Calculated properties

Formula; System; Method; Remark; Initial-state indium 1s core-electron binding energy minus its mean value in the film without defects [eV]; Initial-state indium 1s core-electron binding energy minus that of the same atom without the defect [eV]
amorphous In-Ga-Zn oxide (In:Ga:Zn = 2:3:1); "In atom (bonded to 5 O; 3.24 Å from the defect) at an O vacancy holding one H (charge -1; as H on metal; the missing O was bonded to 1 In, 1 Ga and 1 Zn; nearest metals In at 1.8 Å, Zn at 2.1 Å, Ga at 2.3 Å, In at 3.2 Å and In at 3.3 Å)"; r²SCAN; "not checked against measurements; a learned potential made the glass; it may ionize in a larger cell; metals trap two of the electrons, and in HSE06 such forms are almost never as stable as charge +1; includes a lasting rearrangement of the glass; without the cell's charged background, about 0.2 eV higher per unit of positive charge; with the core hole its sign may differ"; -0.02; -0.18
underdense amorphous InGaZnO4 of density 5.24 g/cm³; "In atom (bonded to 5 O; 3.89 Å from the defect) at an O vacancy (charge +2; the missing O was bonded to 1 In and 2 Ga; nearest metals Ga at 2.0 Å, In at 2.6 Å, Zn at 2.8 Å, Ga at 2.8 Å and Ga at 3.2 Å)"; r²SCAN; "not checked against measurements; a learned potential made the glass; includes a lasting rearrangement of the glass; without the cell's charged background, about 0.2 eV higher per unit of positive charge; with the core hole its sign may differ"; -0.27; 0.01
non-crystalline In–Ga–Zn oxide with [In]:[Ga]:[Zn] = 2:1:2; "In atom (bonded to 6 O; 2.62 Å from the defect) at interstitial H (charge -1; as H on metal; nearest metals Zn at 1.6 Å, In at 2.1 Å, In at 2.6 Å, In at 3.0 Å and In at 3.4 Å)"; r²SCAN; "not checked against measurements; a learned potential made the glass; usually not the lowest form at this charge; without the cell's charged background, about 0.2 eV higher per unit of positive charge; with the core hole its sign may differ"; 0.51; 0.09
amorphous indium gallium oxide with an atomic In:Ga ratio of 3:1; "In atom (with a share of the trapped electrons; neighbours O at 2.11, 2.21, 2.23 and 2.24 Å; nearest metal In at 2.81 Å; 2.28 Å from the defect) at an O vacancy holding one H (charge -1; as H on metal; the missing O was bonded to 4 In; nearest metals In at 2.0 Å, In at 2.3 Å, In at 2.3 Å, In at 2.3 Å and In at 3.6 Å)"; r²SCAN; "not checked against measurements; a learned potential made the glass; it may ionize in a larger cell; metals trap two of the electrons, and in HSE06 such forms are almost never as stable as charge +1; without the cell's charged background, about 0.2 eV higher per unit of positive charge; with the core hole its sign may differ"; 0.04; -0.08
amorphous indium zinc oxide with an atomic In:Zn ratio of 2:1; "In atom (bonded to 6 O; 2.76 Å from the defect) at interstitial H (charge +1; as a hydroxyl; nearest metals In at 2.7 Å, In at 2.8 Å, Zn at 2.8 Å, In at 2.9 Å and In at 3.1 Å)"; r²SCAN; "not checked against measurements; a learned potential made the glass; without the cell's charged background, about 0.2 eV higher per unit of positive charge; with the core hole its sign may differ"; -0.28; 0.13
amorphous indium gallium oxide with an atomic In:Ga ratio of 2:1; "In atom (bonded to 5 O; 3.37 Å from the defect) at interstitial H (charge -1; as H on metal; nearest metals Ga at 1.7 Å, In at 1.9 Å, Ga at 3.0 Å, In at 3.2 Å and In at 3.4 Å)"; r²SCAN; "not checked against measurements; a learned potential made the glass; the structure isn't a minimum in HSE06; usually not the lowest form at this charge; without the cell's charged background, about 0.2 eV higher per unit of positive charge; with the core hole its sign may differ"; -0.52; -0.26
amorphous indium zinc oxide with an atomic In:Zn ratio of 5:1; "In atom (bonded to 6 O; 3.56 Å from the defect) at an O vacancy holding two H (charge +2; as one H on metal and a hydroxyl; the missing O was bonded to 3 In; nearest metals In at 2.0 Å, In at 2.1 Å, In at 2.3 Å, Zn at 3.4 Å and In at 3.6 Å)"; r²SCAN; "not checked against measurements; a learned potential made the glass; without the cell's charged background, about 0.2 eV higher per unit of positive charge; with the core hole its sign may differ"; 0.23; 0.13
amorphous indium zinc oxide with an atomic In:Zn ratio of 1:2; "In atom (with a share of the trapped electrons; neighbours O at 2.05, 2.13 and 2.23 Å; nearest metal Zn at 2.63 Å; 3.57 Å from the defect) at interstitial H (charge -1; as a hydroxyl; nearest metals Zn at 2.5 Å, In at 2.8 Å, Zn at 2.9 Å, Zn at 3.1 Å and In at 3.1 Å)"; r²SCAN; "not checked against measurements; a learned potential made the glass; it may ionize in a larger cell; metals trap two of the electrons, and in HSE06 such forms are almost never as stable as charge +1; without the cell's charged background, about 0.2 eV higher per unit of positive charge; with the core hole its sign may differ"; 0.04; 0.42
amorphous In-Ga-Zn oxide (In:Ga:Zn = 10:1:1); "In atom (bonded to 6 O; 3.51 Å from the defect) at an O vacancy holding two H (charge 0; as two H on metals; the missing O was bonded to 2 Ga and 1 Zn; nearest metals Ga at 1.6 Å, Ga at 2.1 Å, Zn at 2.1 Å, Ga at 3.2 Å and In at 3.5 Å)"; r²SCAN; "not checked against measurements; a learned potential made the glass; includes a lasting rearrangement of the glass; with the core hole its sign may differ"; 0.19; 0.50